crystal	symmetry	theory	atomic volume [A^3/atom]
ZnRu<sub>2</sub>O<sub>5</sub>	Imm2	r2SCAN	10.7
NiHfSe<sub>4</sub>	P-3m1	r2SCAN+rVV10	21.5
Cr<sub>2</sub>CoGa	P4/mmm	r2SCAN	12.6
Ag<sub>2</sub>RhF<sub>6</sub>	P4<sub>2</sub>/mnm	r2SCAN	14.8
ScV<sub>2</sub>O<sub>6</sub>	Cm	HSE06	13.6
Zn<sub>3</sub>InAlN<sub>4</sub>	Pna2<sub>1</sub>	r2SCAN	12.2
Fe32O35	P1	r2SCAN+U	10.5
LiNb2VRh4Sb3Te	P-42m	r2SCAN	19.3
Cu<sub>3</sub>CdMnAsO<sub>6</sub>	C2	r2SCAN+U	12.5
CaFeIn3O4	Cm	r2SCAN	14.1
Ni<sub>3</sub>ScF<sub>15</sub>	R32	r2SCAN	15.2
TaSiO<sub>4</sub>	P3	r2SCAN	14.1
Zn<sub>2</sub>GeN<sub>2</sub>	Pc	r2SCAN	12.3
BeB<sub>2</sub>C	C2	r2SCAN	7.8
Cu<sub>2</sub>CoScO<sub>5</sub>	Pc	r2SCAN+U	10.8
Mn<sub>7</sub>W<sub>2</sub>N<sub>9</sub>	C2	r2SCAN	12.3
BeC<sub>2</sub> (beryllium dicarbide)	P6/mmm	r2SCAN	12.6
BiFe<sub>2</sub>CrO<sub>6</sub>	R3	r2SCAN+U	11.3
Mn<sub>2</sub>GeTaSe<sub>6</sub>	P3m1	r2SCAN+rVV10	21.2
HfFeZn<sub>2</sub>	Pnma	r2SCAN	15.1
MnCu4C2S2	P1	r2SCAN+rVV10	14.2
Mn<sub>3</sub>Cu	P4/nmm	r2SCAN	13.7
Pd<sub>2</sub>HfO<sub>5</sub>	Imm2	r2SCAN	12.8
Y2ZnGeO6	Pca21	r2SCAN	12.6
ZnAlGeN3	P21	r2SCAN	11.0
AlTaWO<sub>7</sub>	Cc	r2SCAN+rVV10	10.9
B<sub>2</sub>O<sub>2</sub>S	P2<sub>1</sub>	r2SCAN+rVV10	14.5
ScTi<sub>2</sub>CN<sub>2</sub>	Immm	r2SCAN	10.3
TiTeF<sub>8</sub>	P2<sub>1</sub>2<sub>1</sub>2<sub>1</sub>	r2SCAN+rVV10	14.0
BiCuNi<sub>2</sub>O<sub>6</sub>	P2<sub>1</sub>/c	r2SCAN+U+rVV10	10.7
ZnAl<sub>2</sub>SiO<sub>6</sub>	P2/c	r2SCAN	9.4
Nb<sub>5</sub>Fe<sub>3</sub>	I4/mcm	r2SCAN	15.8